Calculated properties

a shorted capacitor of polar (Pca21) Hf0.5Zr0.5O2 (001) between Ti-ended TiN(111) electrodes, 8 cation planes thick, ordered alloy, rock-salt TiN strained to fit the film, abrupt single-domain model, polarization counted from cubic fluorite, with Ta in place of the metal of the electrode's first plane at its top interface, polarized toward the top interface, at the interface that the polarization points toward by r2SCAN+rVV10 (remark: not checked against measurements) → areal density of contacts from the film's Zr to the electrode's Ta 12.6 per nm², shortest length of contacts from the film's Zr to the electrode's Ta 2.90 Å, mean length of contacts from the film's Zr to the electrode's Ta 3.23 Å